DFT results

Crystal, Space group, System, Method, Remark, Result
bare GaAs(110) surface, -, "C atom (in C2H6Ga; bonded to 3 H and Ga; one of 2 alike) of reacted GaMe3 (split into C2H6Ga (on As) and CH3 (on Ga)), 0.74 nm⁻² coverage", r2SCAN on r2SCAN+rVV10 geometries, other products may be lower, "Bader charge on C in the ground state -0.42 e; Bader atomic charge q(C) in the core-hole final state, hole charge counted -1.24 e; increase in the adsorbate's Bader electron population with the core hole (an overestimate of the charge transfer) 0.28"
α-Al2O3(0001) slab with a fluorinated surface holding 15.3 F per nm², -, "reaction Al* + 3 F* + SiH4(g) → Al vacancy + AlHF2(g) + SiH3F(g) at a top Al atom (originally bonded to 3 O and 3 F), surface unit cell of 1.37 nm²", HSE06-D3(BJ)//r2SCAN+rVV10, r2SCAN+rVV10 missed its lab check on which materials etch, ΔE_rxn per atom removed (overall reaction) 5.05 eV
amorphous InGaZnO_x (In/Ga/Zn molar ratio 1/2/1), -, "O atom (bonded to 1 In and 2 Ga; 3.70 Å from the defect) at an O vacancy holding one H (charge +1; as H on metal; the missing O was bonded to 3 Ga; nearest metals Ga at 1.7 Å, Ga at 2.7 Å, Zn at 3.2 Å, Ga at 3.3 Å and Zn at 3.5 Å)", DFT (r2SCAN), such values missed their lab check; a learned potential made the glass, ¹⁷O NMR quadrupolar coupling parameter C_Q 5.73 MHz; EFG asymmetry parameter η 0.77
gas-phase reaction Hf(OtBu)4 → Hf(OH)(OtBu)3 + Me2C=CH2, -, -, r2SCAN-D4//PBE0-D3(BJ), not checked against measurements, "ΔH‡ (298 K), one step 226.6 kJ mol⁻¹"
Si(110) surface with its remaining dangling bonds terminated by H, -, "reaction GeCl2(g) → GeCl2* (addition to dangling bonds; the Ge atom bridges the two sites) at two bonded surface atoms (bare Si and bare Si), surface cell area 1.25 nm²", rev-vdW-DF2//r2SCAN+rVV10, not checked against measurements, "overall reaction energy, from the separated reactants to the product -1.13 eV"
amorphous SiO2 slab bearing 4.1 OH per square nanometer of surface, -, "band of the bend of CH bonded to two C and Hf (mixed with the C-C stretch of CH bonded to two C and Hf; the highest in wavenumber of 5 such; 2 modes per cell) at the reacting site before the step O-H* + O-Hf(C5H5)(NMe2)2* → (O)2Hf(C5H5)(NMe2)* + HNMe2 (earlier: HfCp(NMe2)3 binds at O-H and loses NMe2 as HNMe2), 1.5 nm² supercell", DFT (PBEsol), "such values missed their lab check in r2SCAN+rVV10; one small patch, and a learned potential made the glass", ω_harm (intensity-weighted mean) 1426 1/cm
Ti2N, P42/mnm, interstitial Mo, RPBE on r2SCAN geometries, "not checked against measurements; a lower, disordered structure isn't counted", Mo defect formation energy (reference: elemental bulk Mo) 5.85 eV
the N-terminated rock-salt TiN(111) / fcc Ir(111) junction, -, "listed from the bottom up, matched at 13:16 surface cells, strained by up to 0.4%, each crystal's close-packed rows turned from the last one's by 14°", DFT (r2SCAN), an idealized interface, interlayer spacing (between the lower TiN and the upper Ir) 1.87 Å; minimum N-Ir distance between the bottom TiN layer and the top Ir layer 1.99 Å; minimum Ti-Ir distance between the bottom TiN layer and the top Ir layer 2.94 Å